Simulation summary

At the r2SCAN+U level, YCoMnO5 (P-1, triclinic) shows a ΔEf of -2.35 eV/atom. According to r2SCAN+U, CuCoScF7 (P-1, triclinic) has a ΔEf of -2.92 eV/atom. At the DFT-r2SCAN level, Sc2ZrO5 (P-1, triclinic) (spin-paired calculation) shows a ΔEf of -3.77 eV/atom. According to DFT-r2SCAN, CaCo2N2 (P-3m1) has a ΔEf of -0.29 eV/atom. According to DFT-r2SCAN, SrTi3Ag5 (Pmma, orthorhombic) has a ΔEf of -0.10 eV/atom. According to DFT-r2SCAN, FePd2Sb2 (P-6m2, hexagonal) has a ΔEf of -0.14 eV/atom. At the r2SCAN+rVV10 level, WSbO5 (P21/c, monoclinic) shows a ΔEf of -1.98 eV/atom. At the r2SCAN+rVV10 level, Ag2ZnCoS3 (C2, monoclinic) shows a ΔEf of -0.35 eV/atom. At the DFT-r2SCAN level, FeHf2ZrN5 (C2/m) shows a ΔEf of -1.44 eV/atom. According to DFT-r2SCAN, AuAlSi2 (C2/m, monoclinic) has a ΔEf of -0.15 eV/atom. According to DFT-r2SCAN, SrTeF6 (P4/nmm, tetragonal) has a ΔEf of -2.93 eV/atom. According to DFT-r2SCAN, BaMo2O6 (P-1, triclinic) has a ΔEf of -2.48 eV/atom. According to DFT-PBEsol, LiTi2Fe2Rh4Ga3 (P-3m1, trigonal) has a ΔEf of -0.64 eV/atom. At the DFT-r2SCAN level, Ba3Sc2P4 (C2/c, monoclinic) shows a ΔEf of -1.41 eV/atom. According to DFT-r2SCAN, Pt8ReO4(PO4)(SO4)6 (P2, monoclinic) has a ΔEf of -1.07 eV/atom. At the DFT-r2SCAN level, MnRhO4 (I41md, tetragonal) shows a ΔEf of -1.46 eV/atom. At the DFT-r2SCAN level, Ta2V6Ru16ZnGe7 (Fm-3m) shows a ΔEf of -0.43 eV/atom. According to r2SCAN+U, Li3La8Mn2Sb3O24 (P-1, triclinic) has a ΔEf of -2.96 eV/atom. According to r2SCAN+rVV10, BiSc3O6 (R-3, rhombohedral) has a ΔEf of -3.20 eV/atom. At the r2SCAN+rVV10 level, Zn4InP5 (Pca21, orthorhombic) shows a ΔEf of -0.21 eV/atom. At the r2SCAN+rVV10 level, Mn3AlAs3 (Cm, monoclinic) shows a ΔEf of -0.39 eV/atom. According to r2SCAN+rVV10, MgNi5As4 (P-1, triclinic) has a ΔEf of -0.32 eV/atom. At the DFT-r2SCAN level, Cs5CuGe2S8 (Immm, orthorhombic) shows a ΔEf of -1.00 eV/atom. At the DFT-PBEsol level, NiPd4Se (Cmmm) shows a ΔEf of -0.06 eV/atom.